ZrN in Fm-3m, interstitial O, under 1 bar each of H2O and H2, if no compound forms | PBEsol on rescaled r2SCAN geometries (remark: not checked against measurements) | log10 of the oxygen solubility (atoms per host atom) at 100 °C: -31.0 | log10 of the oxygen solubility (atoms per host atom) at 400 °C: -18.3 | log10 of the oxygen solubility (atoms per host atom) at 800 °C: -12.3
cubic CoSi₂ in #225, O in an interstitial position, under 1 bar each of H2O and H2, if no compound forms | RPBE on rescaled r2SCAN geometries (remark: not checked against measurements) | log10 of the oxygen solubility (atoms per host atom) at 100 °C: -22.8 | log10 of the oxygen solubility (atoms per host atom) at 400 °C: -13.0 | log10 of the oxygen solubility (atoms per host atom) at 800 °C: -8.3